First-principles data

RPBE predicts that a dangling bond of N3≡Si• type near the Si3N4 interface with both polar faces of Al0.25Ga0.75N (1.0 Å into the amorphous Si3N4 from interface 2, the N face, (000-1), of Al0.25Ga0.75N against Si3N4, total charge 0, reaction: Si• + H2 → Si-H + H) (remark: one path at one site in one model; not checked against measurements) has a forward energy barrier of 0.64 eV.

PBEsol on rescaled r2SCAN geometries gives a freestanding 1.16 nm thick membrane with (100) surface orientation, made of Ta [Im-3m] (thickness of 7 atomic planes) (remark: not checked against measurements) an excess energy with respect to bulk at 0 K of 0.541 eV/atom and a (E − E_bulk)/A at 0 K (A the nominal surface area) of 2.81 J/m2.

transition-state theory on r2SCAN+rVV10 predicts that the reaction O-H* + Hf(NMe2)4 → O-Hf(NMe2)3* + HNMe2 (Hf(NMe2)4 = tetrakis(dimethylamido)hafnium) at a full inhibitor layer of trimethoxy(phenyl)silane (bound by SiPh(OMe)3 + H* → SiC8H11O2* + CH4O; 2.1 per nm²), less one molecule per cell, on amorphous SiO2 with 4.1 OH/nm² (1.45 nm² surface unit cell, gas-phase pressure of 10 Pa) (remark: not checked against measurements; a higher saddle may lie on the way; an unconfirmed saddle; one patch of a glass that a learned potential made; the reference layer relaxed to a lower form; the slab has a lower form; with estimated vibrations) has a lg(r_net / s⁻¹) per site, competing pathways excluded, T = 150 °C of 4.0, a lg(r_net / s⁻¹) per site, competing pathways excluded, T = 250 °C of 2.9 and a lg(r_net / s⁻¹) per site, competing pathways excluded, T = 350 °C of 1.8.

LAK on r2SCAN geometries gives an In atom (bonded to 5 O at 2.03 to 2.29 Å) in amorphous InGaZnO_x (In/Ga/Zn molar ratio 10/1/1) (pristine, quenched model 2) (remark: such values missed their lab check, which had only other elements; a learned potential made the glass) an indium-115 quadrupolar coupling C_Q of 226 MHz.

DD-PBE0 on HSE06 geometries gives S on Si's site next to a vacancy of Si in diamond cubic Si [Fd-3m] (charge -1, spin 1/2, about Cs symmetry, nucleus: S with 3 Si at 2.31 Å, part of the defect, 3.76 Å from the atom with the most spin) (remark: sensitive to the k-mesh) a quadrupole coupling constant (QCC) eQV_zz/h for sulfur-33 of 23.3 MHz and an atomic spin population (Voronoi partitioning) of 0.007 electrons.

PBE0-D3(BJ)//ωB97X-D3(BJ) predicts that the gas-phase ion-pair formation e⁻ + MeNHNH2 → CH3NNH2⁺ + H⁻ + e⁻ (parent molecule: methylhydrazine) (remark: not checked against measurements) has a reaction threshold energy from thermochemistry at 0 K of 9.64 eV.

HSE06 ΔSCF on r2SCAN geometries predicts that a Zn atom (with a share of the trapped electrons; neighbours O at 1.90, 1.94 and 1.97 Å; nearest metal Zn at 3.04 Å; 2.55 Å from the defect) at an O vacancy (charge 0; the missing O was bonded to 3 In and 1 Zn; nearest metals In at 2.0 Å, In at 2.4 Å, Zn at 2.6 Å, In at 2.8 Å and Zn at 3.4 Å) in amorphous indium zinc oxide with an atomic In:Zn ratio of 1:1 (remark: not checked against measurements; a learned potential made the glass) has a Zn 2p core-level shift (CLS) from the mean Zn binding energy in the pristine film of 0.50 eV.

PBEsol on rescaled r2SCAN geometries predicts that a free-standing 0.61 nm thick (110) film of NiAl [Pm-3m] (3 atomic layers, with 8.6 N atoms/nm² adsorbed in an ordered layer on the top face) (remark: not checked against measurements) has an energy of adsorption per nitrogen atom from 1/2 N2, negative when bound, neglecting zero-point vibrations of 0.32 eV.

RPBE//rev-vdW-DF2 predicts that the reaction SiH(CH3)2* → Si(CH3)2* + H* on Cu(111) has an ETS − EIS, with the adsorbed reactant as initial state of 0.37 eV.

r²SCAN predicts that a freestanding 3.11 nm thick membrane with (110) surface orientation, made of CuAl2 [I4/mcm] ([001] transport at 300 K, 29-atomic-layer slab with two Al-terminated surfaces, each cleaved 1.35 Å above the underlying Al layer, from projections onto atom-centered spheres) has a ballistic conductance projected onto layer 13 from the top (Al), normalised to the total of 3.3 %, a ballistic conductance projected onto layer 14 from the top (Al), normalised to the total of 1.6 %, a ballistic conductance projected onto layer 15 from the top (Cu), normalised to the total of 7.7 %, a ballistic conductance projected onto layer 16 from the top (Al), normalised to the total of 1.6 %, a ballistic conductance projected onto layer 17 from the top (Al), normalised to the total of 3.3 % and a ballistic conductance projected onto layer 18 from the top (Al), normalised to the total of 1.6 %.

scalar-relativistic PBE0 predicts that the Ti + Ge system (two neutral atoms in free space) (lowest potential curve found, separated-atom asymptote set to zero) (remark: not checked against measurements) has an interatomic potential energy U(r) at r = 1.2 Å of 41.56 eV, an interatomic potential energy U(r) at r = 1.3 Å of 26.40 eV, an interatomic potential energy U(r) at r = 1.4 Å of 16.75 eV, an interatomic potential energy U(r) at r = 1.5 Å of 10.37 eV, an interatomic potential energy U(r) at r = 1.6 Å of 5.923 eV and an interatomic potential energy U(r) at r = 1.8 Å of 1.138 eV.

r2SCAN+rVV10 gives wurtzite MgTe, 180° domain wall, (31-40) wall plane (kinked IDB*, kink spacing 3½ cells, migrating by kink motion) (remark: this method missed its lab check) a normal expansion at the domain wall, δ⊥ of 9 pm.